First-principles data

Formula & Space group & Method & Bulk modulus [GPa] \\
\hline
ordered PdIn₀.₅Al₀.₅ & P4/mmm & SevenNet-l3i5 (machine-learned potential) & 110 \\